DFT results

Compound, Case, Functional, Remark, Result
a free-standing (010) film of 6 cation layers cut from polar orthorhombic (Pca21) HfO2, "polar axis c, at -1.5% biaxial strain, bare", LDA on r2SCAN+rVV10 geometries, not checked against measurements, "surface energy (mean of both faces, relative to the equally strained crystal) 2.4 J/m2; energy relative to the bulk monoclinic (P21/c) phase without strain 683.0 meV per cation; energy of the equally strained crystal that it was cut from relative to the bulk monoclinic (P21/c) phase without strain 47.9 meV per cation; magnitude of the difference between its faces' vacuum levels 0.00 eV"
"SiF4 adsorbed on Si(111), with one H on each top Si atom", "coverage 0.87 per nm², intact", RPBE-D3//r2SCAN+rVV10, not checked against measurements, adsorption energy (negative if bound) -0.15 eV